DFT results

crystal; symmetry; method; cell volume per atom [Å3/atom]
InGa2As2Sb; Cm; SG4; 26